PBEsol on HSE06 geometries run on diamond cubic Si [Fd-3m], Ga on Si's site next to interstitial C, charge 0, spin 1/2, about C2v symmetry, nucleus: Si with 4 Si at 2.33 to 2.36 Å, 3.23 Å from the atom with the most spin, mean of 4 alike finished: net spin on the atom (in its Voronoi cell) = 0.035 electrons